First-principles data

According to HSE06, a regular O atom (as a self-trapping site) near the interface of amorphous Al2O3 on amorphous InGa3Zn2O8 (1.9 Å into the amorphous Al2O3 from interface 2, at a site bonded to 2 Al, Fermi level at the VBM of amorphous InGa3Zn2O8) (remark: one site in one model; not checked against measurements) has an E_f(+2) vs. as-built neutral site of -1.62 eV, an E_f(+1) vs. as-built neutral site of -0.86 eV and an E_f(0) vs. as-built neutral site of 0.00 eV.
At the HISS level, a regular In atom (as a self-trapping site) near the interface of amorphous HfO2 on amorphous In3GaZn2O8 (3.1 Å into the amorphous In3GaZn2O8 from interface 1, at a site bonded to 5 O, Fermi level at the VBM of amorphous In3GaZn2O8) (remark: one site in one model; not checked against measurements) shows an E_f(0) vs. as-built neutral site of 0.00 eV.
At the HISS level, a regular arsenic-arsenic bond near the interface of Al2O3 with the arsenic-terminated (001) face of GaAs (1.0 Å into the GaAs from interface 1, the upper As-terminated (001) face of GaAs against Al2O3, at a site bonded to 1 As + 2 Ga, Fermi level at the VBM of GaAs) (remark: one site in one model; not checked against measurements) shows an E_f(0) vs. as-built neutral site of -0.02 eV and an E_f(-1) vs. as-built neutral site of 1.70 eV.